Computed values

crystal, symmetry, case, theory, remark, A_iso(¹¹⁵In) [MHz], anisotropic ¹¹⁵In hyperfine interaction constant b (A∥ = a + 2b) [MHz]
bixbyite indium oxide, "Ia-3, No. 206", "Cr substitutional on In (Cr_In), charge +2, spin 1/2, on the In site with 6 O at a mean 2.19 Å, about C2 symmetry, nucleus: In with 5 O at 2.14 to 2.17 Å, 3.47 Å from the atom with the most spin, mean of 2 alike", PBEsol on HSE06 geometries, the isotropic part lacks core polarization, 36.4, 0.97